formula, space group, case, method, remark, mean electron mass [m_e]
Hf3 Pt1 S6 Se2, "P3m1, no. 156", -, r2SCAN+rVV10, -, 0.56
H5 In1 Na2, "P4/mmm, no. 123", -, AM05, -, 0.38
Ta2O5, P-1, on the lattice of V2O5, HSE06+D3(BJ), doubtful, 1.65
C6F4Cl2, P21/c, -, rVV10, -, 0.67
Au1 F6 Rb1, "R-3, no. 148", -, PBEsol+D3(BJ), doubtful, 5.33
orthorhombic indium vanadate, -, -, DFT-PBEsol, doubtful, 2.00
Rb2MoOCl5, I4mm, -, DFT-PBEsol, doubtful, 1.68
lithium hexafluoroplumbate, "R3, no. 146", -, PBEsol+D3, -, 1.04
C12H14Cl4N4O2Pt, P-1, at 6 GPa, DFT (LDA), -, 2.16
C3H9ClSi, "P2_1/m, no. 11", -, DFT (LDA), -, 0.55
LN-type zinc metastannate, -, +3.6% uniaxial deformation along [1-100], DFT-HSE06, -, 0.23
Pt3 Rb2 S4, "Fmmm, no. 69", ε_biax = -1% in the (001) plane, DFT (LDA), -, 0.78
MgZn4Se4Te, Imm2, "-3.6% biaxial strain in the (001) plane, other dimensions held", DFT-r2SCAN, -, 0.15
Be2 Hg2 Mg1 S5, "I-4m2, no. 119", -, DFT-r2SCAN, -, 0.21
C6H16O14, "P-1, no. 2", under 2 GPa pressure, rVV10, -, 0.67
C6 Hf1 Si2 Ti3, "P3m1, no. 156", +0.8% uniaxial deformation along [11-20], DFT-r2SCAN, doubtful, 0.77